HSE06 on r2SCAN geometries run on a-In-Zn-O (cation ratio In:Zn = 2:1), In atom (bonded to 6 O; 2.86 Å from the defect) at interstitial H (charge +1; as a hydroxyl; nearest metals Zn at 2.4 Å, In at 2.6 Å, In at 2.8 Å, In at 2.9 Å and In at 3.0 Å) (remark: such values missed their lab check, which had only other elements; a learned potential made the glass; the structure isn't a minimum in HSE06) finished: ¹¹⁵In quadrupolar coupling constant C_Q = -190 MHz
LAK on r2SCAN geometries run on a-In-Ga-O (cation ratio In:Ga = 1:2), O atom (bonded to 1 In and 2 Ga; 3.90 Å from the defect) at interstitial H (charge -1; as a hydroxyl; nearest metals Ga at 2.4 Å, In at 2.7 Å, Ga at 2.8 Å, Ga at 3.1 Å and Ga at 3.2 Å) (remark: such values missed their lab check; a learned potential made the glass; metals trap two of the electrons, and in HSE06 such forms are almost never as stable as charge +1; includes a lasting rearrangement of the glass) finished: nuclear quadrupole coupling constant C_Q of ¹⁷O = 5.62 MHz
HSE06-D3(BJ) on r2SCAN+rVV10 geometries run on antiparallel bilayer of CdI2-type ZnBr2 on SnSe2 midway between AbC AcB and AbC BaC stacking, sites lettered from the bottom, anions in capitals, strained to a common lattice (remark: not checked against measurements) finished: electrostatic potential of the top vacuum region relative to the bottom one = 71.0 mV
harmonic transition-state theory on RPBE//rev-vdW-DF2 run on bond-breaking step MoOCl4* → MoCl4* + oxygen adatom on molybdenum (110) with a preadsorbed CO density of 10.7 nm⁻², 1.12 nm² cell (remark: it may split as it lands; a ligand has nearly left the adsorbed molecule; the layer rearranges into a higher form than its reference, and a lower one may exist; only an estimate, as no saddle converged) finished: log10 of the reverse reaction rate per site in s⁻¹ at unit coverages and 300 °C = -3.6